CaPb₂ (Pnma) by DFT-HSE06 → cell volume per atom 31 Å³/atom
Hf4VC5, (001) film, about 11 Å thick ({100} on the underlying cubic axes), with B for the outermost C by mBEEF (remark: doubtful) → electronic density of states near the Fermi level (within about 0.2 eV) 0.354 states/eV per atom
Ni2Co5CuAl8 (Amm2) by DFT-r2SCAN → mean nearest-neighbour (NN) distance of cobalt for a coordination number of 8 2.467 Å
Bi₃GaS₃Se₃ (Pm) by rev-vdW-DF2 → harmonic mean of the directional hole effective masses 0.577 m0
PdAgZnIn (F4̄3m), substitutional Ni impurity at the Zn site (Ni_Zn), site fraction 1/8 by DFT-PBEsol (remark: doubtful) → substitutional energy 0.5 eV
half-Heusler ErPtSb by DFT-PBEsol → cell volume per atom 23 Å³/atom
Ag₂HgSiSe₃Te(010) (Cm), 12.5 Å slab by r2SCAN+SOC → EA 4.7 eV
ordered Hf₀.₅Ti₀.₅Te₂ (P2/m) by r2SCAN+D3(BJ) → cell volume per atom 29 Å³/atom
CaLa₄Te₅(110) (I4/mmm), 12.7 Å slab by DFT-r2SCAN → surface energy per unit area 0.4 J m⁻²
Pt₉In₂Bi (P4/mmm) by DFT-HSE06 → electronic density of states near the Fermi level (within about 0.4 eV) 0.380 states/eV per atom
ordered FeGe₀.₅Si₀.₅(110) (P4/mmm), 7.9 Å slab by DFT-HSE06 → computed band-gap energy 0.0 eV
ordered CdS₀.₆Te₀.₄(112̄0) (R3m), 6.4 Å slab by DFT-r2SCAN → computed band-gap energy 1.9 eV; vs experimental value: CdS0.6Te0.4 (alloy): optical gap 1.54 eV (film, direct allowed transition, Tauc plot)
Zn2Ga (I4/mmm), neutral N interstitial, 27-atom cell, Ga-rich by DFT-PBEsol → ΔEf 1.8 eV
CdHg₃Zn₄S₈ (P3m1), neutral Hg-site vacancy (V_Hg) (site 1 of 3), relative to the pure elements, supercell of 48 atoms by BEEF-vdW (remark: doubtful: it includes the strain energy of another functional's geometry) → ΔEf 1.2 eV
Cs₂LiIrBr₆(112̄0) (P3̄m1), 7.4 Å slab by DFT-HSE06 → EA 2.8 eV
VAu(010) (P2₁/m), 4.1 Å slab by DFT-HSE06 (remark: doubtful) → work function φ 4.3 eV
MgCdZnS₃(101̄0) (P6₃mc), 6.9 Å slab by HSE03 → EA 3.8 eV
PdCu₂ (I4/mmm), neutral Cu-site vacancy (V_Cu), 27 atoms per supercell by optPBE-vdW → electronic density of states near the Fermi level (within about 0.4 eV) 0.352 states/eV per atom
sodalite-type Mg₄P₆N₁₂S, substitutional Ag impurity at the Mg site (Ag_Mg), with 25% silver by DD-RSH-CAM → net spin magnetic moment per cell 1 Bohr magnetons, largest on-site spin moment 0.266 Bohr magnetons
Ti₈V₄Pd₃Au (Cm) by HSE12s → computed band-gap energy 0.0 eV
PtSi (platinum monosilicide), (101) film, ~8 Å thick, outermost Pt replaced by Co by DFT-HSE06 → work function φ 4.1 eV
CdSbO2Cl (P21/m), (110) surface, 6.6 Å film by SG4 (remark: doubtful: it includes the strain energy of another functional's geometry) → surface energy per unit area 0.4 J m⁻²
Ga₂Te₂Se (Cc) by DFT-r2SCAN → cell volume per atom 30 Å³/atom
Rh₃Pt(0001) (P6₃/mmc), 6.6 Å slab by DFT-PBEsol → surface energy per unit area 2.2 J m⁻²
La₂Rh₃Ge(101̄0) (P6₃/mmc), 9.7 Å slab by rev-vdW-DF2 → electronic density of states near the Fermi level (within about 0.2 eV) 0.705 states/eV per atom
Ta₂W₂SSe₇ (P3m1), neutral Ta-site vacancy (V_Ta) (site 1 of 2), 48 atoms per supercell by vdW-DF3-opt2 → electronic density of states near the Fermi level (within about 0.4 eV) 0.325 states/eV per atom
LaBiO₃ (P2₁/c) by DFT-r2SCAN → cell volume per atom 17 Å³/atom
Hf₉BiSi₅ (Cmmm), dopants close together by DFT-HSE06 (remark: doubtful: it includes the strain energy of another functional's geometry) → pair interaction energy E_int (negative values indicate attraction) 0.204 eV
Hf₂NiAg₃(110) (P4mm), 9.7 Å slab by DFT-PBEsol → surface energy per unit area 1.6 J m⁻²
NaGeBiTe3 (P3m1), (11-20) surface, 10.8 Å film by DFT-r2SCAN → surface energy per unit area 0.3 J m⁻²
InGa₃P₂As₂ (P4̄m2), substitutional N impurity at the P site (N_P), site fraction 1/8 by DFT-r2SCAN → computed largest Eg near the Fermi energy 0.488 eV, computed HOMO-LUMO gap 0.488 eV
Ge₆Si₅C₃ (Cm) by GFN1-xTB (tight binding) → electronic density of states near the Fermi level (within about 0.4 eV) 0.070 states/eV per atom